amorphous In-Ga-Zn oxide (In:Ga:Zn = 1:4:1), O atom (bonded to 1 In, 1 Ga and 1 Zn; 2.44 Å from the defect) at interstitial H (charge -1; as H on metal; nearest metals Zn at 1.7 Å, In at 1.8 Å, Ga at 2.8 Å, Ga at 2.9 Å and Ga at 3.4 Å)
functional: r²SCAN
remark: not checked against measurements; a learned potential made the glass; usually not the lowest form at this charge; without the cell's charged background, about 0.2 eV higher per unit of positive charge; with the core hole its sign may differ
initial-state O 1s binding energy relative to the average for oxygen in the defect-free film: -0.67 eV
O 1s binding energy shift without final-state effects, relative to the same atom in the absence of the defect: -0.14 eV